Formula	Case	Functional	Remark	Result
the gas-phase oxidative addition RhH(CO)3 + NH3 → RhH2(NH2)(CO)3	-	ωB97X-D3(BJ)	-	Hirshfeld atomic charge q(Rh) in the product 0.27 e
gas-phase oxidative addition Rh(EtCp) + HCl → RhH(EtCp)Cl	-	ωB97X-D3(BJ)	-	Hirshfeld atomic charge q(Rh) in the product 0.31 e
insertion reaction RhCl(PF3)2 + SiF2 → Rh(SiClF2)(PF3)2 in the gas phase	-	ωB97X-D3(BJ)	the bond is only partly broken in the product	Hirshfeld atomic charge q(Rh) in the product -0.03 e; Hirshfeld atomic charge q(Si) in the product 0.36 e
gas-phase reaction of RhCl(PF3) with SiH2Cl2 giving the oxidative-addition product RhH(SiHCl2)Cl(PF3)	-	ωB97X-D3(BJ)	-	Hirshfeld atomic charge q(Rh) in the product 0.21 e
gas-phase reaction of RhCl(CO) with CH3OH giving the oxidative-addition product RhH(CH3O)Cl(CO)	-	ωB97X-D3(BJ)	-	Hirshfeld atomic charge q(Rh) in the product 0.42 e
gas-phase oxidative addition Rh(C2H4)Cp + SiH4 → RhH(C2H4)(SiH3)Cp	-	ωB97X-D3(BJ)	-	Hirshfeld atomic charge q(Rh) in the product 0.29 e
gas-phase oxidative addition Rh(EtCp) + NH3 → RhH(EtCp)(NH2)	-	ωB97X-D3(BJ)	-	Hirshfeld atomic charge q(Rh) in the product 0.29 e
gas-phase activation of NH3 by Rh(Me-amd)(CO)2 to give the oxidative addition product RhH(Me-amd)(NH2)(CO)2	Me-amd: N,N'-dimethylacetamidinate	ωB97X-D3(BJ)	a species has a lower, rearranged form	Hirshfeld atomic charge q(Rh) in the product 0.40 e
gas-phase reaction of Rh(CH2CHCH2)(CO)2 with SiH2Cl2 giving the oxidative-addition product Rh(CH2CHCH2)(SiH2Cl)Cl(CO)2	-	ωB97X-D3(BJ)	a species has a lower, rearranged form	Hirshfeld atomic charge q(Rh) in the product 0.28 e
gas-phase oxidative addition Rh(C2H4)2(acac) + H2O → RhH(C2H4)2(acac)(OH)	acac: acetylacetonate	ωB97X-D3(BJ)	-	Hirshfeld atomic charge q(Rh) in the product 0.45 e
the gas-phase oxidative addition RhCl(PF3)2 + SiH2Cl2 → RhH(SiHCl2)Cl(PF3)2	-	ωB97X-D3(BJ)	-	Hirshfeld atomic charge q(Rh) in the product 0.08 e
gas-phase reaction of RhCl(PF3) with CH3CH2I giving the oxidative-addition product Rh(C2H5)ClI(PF3)	-	ωB97X-D3(BJ)	-	Hirshfeld atomic charge q(Rh) in the product 0.29 e
gas-phase reaction of Rh(CH2CHCH2)(CO)2 with HCl giving the oxidative-addition product RhH(CH2CHCH2)Cl(CO)2	-	ωB97X-D3(BJ)	the path may end in a higher isomer of the product	Hirshfeld atomic charge q(Rh) in the product 0.33 e
gas-phase reaction of RhH(CO)3 with HCl giving the oxidative-addition product RhH2Cl(CO)3	-	ωB97X-D3(BJ)	-	Hirshfeld atomic charge q(Rh) in the product 0.25 e